Calculated properties

With diffusion Monte Carlo on cohesion (with LDA's fixed nodes), we obtain for trigonal Al$_{2}$K$_{24}$Si$_{2}$Sb$_{6}$P$_{6}$Te (P$\bar{3}$) a diffusion Monte Carlo cohesive energy of 2.39 eV per atom.
Calculations on alpha-P$_{4}$S$_{5}$ with diffusion Monte Carlo on cohesion (with LDA's fixed nodes) yield a diffusion Monte Carlo cohesive energy of 3.27 eV per atom.
Calculations on B1 AlN with diffusion Monte Carlo on cohesion (with LDA's fixed nodes) yield a diffusion Monte Carlo cohesive energy of 5.62 eV per atom. In experiments on AlN (hexagonal, P63mc), the cohesive energy is 5.8 eV per atom (atomization energy from thermochemical data at 298 K).
Calculations on rhombohedral Sr$_{3}$As$_{2}$ (R$\bar{3}$c) with diffusion Monte Carlo on cohesion (with LDA's fixed nodes) yield a diffusion Monte Carlo cohesive energy of 3.38 eV per atom.
With diffusion Monte Carlo on cohesion (with LDA's fixed nodes), we obtain for CaI2 (P42/mnm) a diffusion Monte Carlo cohesive energy of 3.39 eV per atom. In the lab, CaI2 (P-3m1) shows a cohesive energy of 227.5 kcal/mol (298 K).
With diffusion Monte Carlo on cohesion (with LDA's fixed nodes), we obtain for monoclinic B$_{4}$C (Cc) a diffusion Monte Carlo cohesive energy of 6.48 eV per atom. In the lab, B4C (R-3m) shows a cohesive energy of 3020 kJ/mol.
With diffusion Monte Carlo on cohesion (with LDA's fixed nodes), we obtain for monoclinic B$_{2}$As (C2/m) a diffusion Monte Carlo cohesive energy of 5.15 eV per atom.
With diffusion Monte Carlo on cohesion (with LDA's fixed nodes), we obtain for Mg3B6C8 (P21/c) a diffusion Monte Carlo cohesive energy of 6.14 eV per atom.
With diffusion Monte Carlo on cohesion (with LDA's fixed nodes), we obtain for uzonite (As$_{4}$S$_{5}$) a diffusion Monte Carlo cohesive energy of 3.02 eV per atom.
With diffusion Monte Carlo on cohesion (with LDA's fixed nodes), we obtain for hexagonal ScBe$_{3}$N$_{3}$ (P6$_{3}$/mmc) a diffusion Monte Carlo cohesive energy of 5.47 eV per atom.
With diffusion Monte Carlo on cohesion (with LDA's fixed nodes), we obtain for tetragonal K$_{3}$BAs$_{2}$ (P4$_{2}$/mnm) a diffusion Monte Carlo cohesive energy of 2.79 eV per atom.
Calculations on rhombohedral Be$_{2}$Mg$_{2}$ON$_{2}$ (R$\bar{3}$m) with diffusion Monte Carlo on cohesion (with LDA's fixed nodes) yield a diffusion Monte Carlo cohesive energy of 4.92 eV per atom.
Calculations on MgSc2ZrO6 (R3) with diffusion Monte Carlo on cohesion (with LDA's fixed nodes) yield a diffusion Monte Carlo cohesive energy of 6.81 eV per atom.
Calculations on double perovskite ScBa$_{2}$SbO$_{6}$ with diffusion Monte Carlo on cohesion (with LDA's fixed nodes) yield a diffusion Monte Carlo cohesive energy of 5.65 eV per atom.
With diffusion Monte Carlo on cohesion (with LDA's fixed nodes), we obtain for orthorhombic Cl$_{2}$O$_{3}$F$_{4}$ (Pnma) a diffusion Monte Carlo cohesive energy of 1.83 eV per atom.
With diffusion Monte Carlo on cohesion (with LDA's fixed nodes), we obtain for cubic BAs a diffusion Monte Carlo cohesive energy of 4.67 eV per atom.
Calculations on orthorhombic P$_{2}$O$_{5}$ (Fdd2) with diffusion Monte Carlo on cohesion (with LDA's fixed nodes) yield a diffusion Monte Carlo cohesive energy of 5.11 eV per atom. Experimentally, P4O10 (phase not stated) has a cohesive energy of 1612.8 kcal/mol (298 K, crystalline, thermochemical).
With diffusion Monte Carlo on cohesion (with LDA's fixed nodes), we obtain for MgBe8P6 (P2/c) a diffusion Monte Carlo cohesive energy of 3.60 eV per atom.
With diffusion Monte Carlo on cohesion (with LDA's fixed nodes), we obtain for triclinic B$_{46}$C$_{13}$ (P1) a diffusion Monte Carlo cohesive energy of 6.48 eV per atom.
With diffusion Monte Carlo on cohesion (with LDA's fixed nodes), we obtain for tetragonal CaBr$_{2}$F$_{8}$ (P4/mcc) a diffusion Monte Carlo cohesive energy of 2.70 eV per atom.
Calculations on tetragonal Al$_{2}$CuPN$_{4}$ (I$\bar{4}$2m) with diffusion Monte Carlo on cohesion (with LDA's fixed nodes) yield a diffusion Monte Carlo cohesive energy of 5.07 eV per atom.
With diffusion Monte Carlo on cohesion (with LDA's fixed nodes), we obtain for SiB12C2 (Cm) a diffusion Monte Carlo cohesive energy of 6.21 eV per atom.
With diffusion Monte Carlo on cohesion (with LDA's fixed nodes), we obtain for rhombohedral SiI$_{2}$ (R$\bar{3}$) a diffusion Monte Carlo cohesive energy of 2.79 eV per atom.
With diffusion Monte Carlo on cohesion (with LDA's fixed nodes), we obtain for alpha-PbO a diffusion Monte Carlo cohesive energy of 4.19 eV per atom. In experiments on it, the cohesive energy is 3.4214 eV per atom (red, 0 K).